Computed values

H14 Mg3 Yb4 (space group No. 189) was studied in r2SCAN with spin–orbit coupling (remark: The undoped crystal's own electrons and holes change the coefficient by 10 μV/K or more up to 10¹⁹ per cm³ at 300 K, up to 10²¹ at 600 K and up to 10²¹ at 900 K, and the second set's often at heavier doping and lower temperature too. Those values, of which some even have their sign reversed, hang on the gap, and on giving electrons and holes the same relaxation time. r2SCAN usually makes a gap too narrow. HSE06 gives these bands a gap of 1.83 eV; The holes are so heavy that they may hop rather than move in bands, which the calculation assumes), where its Seebeck coefficient at zero doping and T = 300 K equals -664 uV/K, its Seebeck coefficient at zero doping and T = 600 K equals -337 uV/K and its Seebeck coefficient at zero doping and T = 900 K equals -238 uV/K.